Within HSE06, wurtzite AlN alloyed with Gd at 8.33% of the cation sites (stress-free, Al₄₄Gd₄N₄₈ SQS supercell, one configuration) (remark: the same calculation in r2SCAN+rVV10 missed its lab check) is found to have an electromechanical coupling kt² of 8.2 %.